Within r2SCAN+rVV10, NaMgNpCl6 [P-31c] is found to have a formation enthalpy of -2.28 eV per atom.
Within DFT (r2SCAN), Cu5ScS4 [Immm] is found to have a formation enthalpy of -0.63 eV per atom.
Ca(N2H4)2(BH4)2 [C2/m] was studied in r2SCAN+rVV10, where its formation enthalpy equals -0.30 eV per atom.
Within DFT (r2SCAN), TiTa14Ru [Cmmm] is found to have a formation enthalpy of -0.06 eV per atom.
Ba2Ag5In5 [Amm2] was studied in DFT (r2SCAN), where its formation enthalpy equals -0.30 eV per atom.
CsTl5Br6 [C2/m] was studied in r2SCAN+rVV10, where its formation enthalpy equals -1.10 eV per atom.
Within DFT (r2SCAN), TlCoNbSe3 [P2_1/m] is found to have a formation enthalpy of -0.68 eV per atom.
Within DFT (r2SCAN), La4AsN2 [Cmcm] is found to have a formation enthalpy of -1.35 eV per atom.